First-principles data

crystal & symmetry & method & shear modulus (Hill average) [GPa] & Young's modulus (Hill average) [GPa] & Poisson's ratio (Hill average) & longitudinal speed of sound in a polycrystal [km/s] & transverse speed of sound in a polycrystal [km/s] & elastic Debye temperature [K] \\
\hline
Al2SSeTe & Cm & PET-OMat-S+D3(BJ) (machine-learned potential) & 18.14 & 45.20 & 0.245 & 3.761 & 2.184 & 245.0 \\